Computed values

- cubic Al<sub>4</sub>P<sub>3</sub>N (space group P-43m, no. 215): PET-OMAD-S (machine-learned potential) formation enthalpy -0.6 eV per atom
- orthorhombic In<sub>3</sub>AlAs<sub>4</sub> (space group Amm2, no. 38): LAK (remark: doubtful: it includes the strain energy of another functional's geometry) total energy minus that of the Cm configuration in which 42% of pairs are unlike 6.447 meV/atom
- monoclinic KCrP<sub>2</sub>O<sub>7</sub> (space group C2, no. 5), using the KCrAs<sub>2</sub>O<sub>7</sub> cell parameters: PBEsol (remark: doubtful) harmonic mean of the directional hole effective masses 5.927 m_e
- Ta6Cr3Fe3C2 (space group Imm2): PBE cell volume per atom 13 Å³ per atom
- tetragonal Ga<sub>2</sub>AlAs<sub>3</sub> (space group I-4m2, no. 119): PBEsol cell volume per atom 23 Å³ per atom
- rhombohedral AlBAs<sub>2</sub> (space group R3m, no. 160): HSE03 calculated smallest direct gap 1.230 eV
- rhombohedral lithium indate (space group R-3m, no. 166): MACE-MPA-0 (machine-learned potential) formation enthalpy -1.8 eV per atom
- monoclinic PdAg<sub>2</sub>Cu<sub>3</sub>Sn<sub>2</sub> (space group Pm, no. 6), uniaxial strain ε = -1.6% along [100]: PBE longest Pd bond length in the first coordination shell 3.003 Å, strain averaged over the two transverse directions 0.589 %